DFT results

[revPBE] Ni3Fe, (111) film, about 8 Å thick, with Co for the outermost Ni: magnetic moment = 1.59 μB/atom
[PBE+D3(BJ)] TlAg3 (Fm-3m) (remark: doubtful: the cell and its end members may not have kept one structure): mixing enthalpy (reference states: Tl and Ag, both in space group Im-3m) = 81.65 meV/atom
[PBEsol] La2S2Te (Fmmm, No. 69): Γ-point frequency of the computational cell's topmost phonon branch = 340.1 cm⁻¹
[r²SCAN] La5Sb3 (P63/mcm), Pb substituting for Sb, 1 in 12: substitutional energy = 1.21 eV
[AM05] As2SSe2, point defect P_{S} (1-fold site) in a sheet, 16.7% P-doped (remark: doubtful): work function = 5.00 eV
[r²SCAN+SOC] Y2Sc2Si3 (P-6m2): near-Fermi-level density of states (DOS, window half-width ≈ 0.4 eV) = 0.454 states/eV per atom
[PBE] MnFeNi2 (110) (P4mm, No. 99), 3.5 Å slab: computed bandgap = 0.00 eV
[r²SCAN] Bi2O2Se (bismuth oxyselenide) (I4/mmm, No. 139), (101) facet, 11.1 Å slab: EA = 2.99 eV
[PBE0@PBE] YAlN2 (11-20) (P3m1, No. 156), 8.6 Å slab: computed minimum direct band gap = 3.552 eV
[r²SCAN] TiCoSi (P-62m), (10-10) surface, 5.2 Å film: work function = 3.77 eV
[PBE+rVV10L] Sb2Se3 (diantimony triselenide) (Pnma, No. 62), two-dimensional (2D) nanosheet, 1-layer (remark: doubtful: it includes the strain energy of another functional's geometry): formation energy per atom = -0.17 eV atom⁻¹
[MACE-MPA-0 (machine-learned potential)] SrPbZrRuO6 (I-4, No. 82): formation energy per atom = -2.26 eV atom⁻¹
[r²SCAN+D3(BJ)] 3C-SiC (F-43m), (110) surface, 13.9 Å film, hydrogen-capped: EA = 3.22 eV
[PBEsol] RuIr3O8 (Cmmm, No. 65): near-Fermi-level density of states (DOS, window half-width ≈ 0.4 eV) = 0.493 states/eV per atom
[SevenNet-0 (machine-learned potential)] PdNi (11-20) (R-3m, No. 166), 5.3 Å slab: surface energy γ = 1.65 J m⁻²
[PBEsol] In3PAs2 (100) (Imm2, No. 44), 4.3 Å slab: surface energy γ = 0.50 J m⁻²
[PET-OMAD-S (machine-learned potential)] Sn3SiC4 (P-43m, No. 215): polycrystalline shear modulus in the Voigt-Reuss-Hill approximation = 88.00 GPa, E_VRH = 220.2 GPa, Γ-point frequency of the computational cell's topmost phonon branch = 668.5 cm⁻¹, mixing energy relative to SiC and SnC in the F-43m structure = 66.52 meV/atom, Hill-averaged Poisson ratio = 0.251, theoretical Vickers hardness (Hv, empirical model) = 13.29 GPa
[revPBE] bcc elemental iron: magnetic moment = 2.14 μB/atom; vs experiment: saturation moment per atom = 2.2 μB (bulk)
[PBEsol] YNiAl (P-62m, No. 189), neutral point defect Ni_{Al}, 27-atom cell, μi = μi(pure element): E_f = 0.85 eV
[AM05] TlPbI3 (Cmcm): formation energy per atom = -0.92 eV atom⁻¹
[PBEsol] Sc2BiO4Br (101) (P4/mmm, No. 123), 7.2 Å slab: valence band maximum below the vacuum level = 5.46 eV
[PET-OMat-S (machine-learned potential)] IrCo2Ni (P3m1, No. 156): polycrystalline shear modulus in the Voigt-Reuss-Hill approximation = 104.0 GPa, E_VRH = 267.6 GPa, second-order elastic constant C11 = 376.6 GPa, second-order elastic constant C12 = 145.8 GPa, second-order elastic constant C13 = 117.5 GPa, second-order elastic constant C33 = 360.7 GPa
[PBEsol] RuCuAl2 (P4/mmm), (110) surface, 10.7 Å film (remark: doubtful): total density of states (TDOS) at EF = 0.353 states/eV per atom
[vdW-DF-cx] TiCl4 (P2/c): computed bandgap = 2.41 eV